1. Sr2AuAsO6 (C2/m): LMBJ (remark: doubtful) directionally averaged hole effective mass (harmonic mean) 3.219 m_e
2. SrCu intermetallic (Pm-3m, cubic): PBEsol+D3(BJ) computed Eg 0.00 eV
3. cadmium nitride (CdN3) (P21/c, monoclinic), under 12 GPa: HSE06+D3 average volume per atom 12.4 Å³/atom
4. yttrium manganese nickel arsenide (Y2MnNi4As3) (P-4m2, tetragonal): GGA-PBEsol average volume per atom 15.2 Å³/atom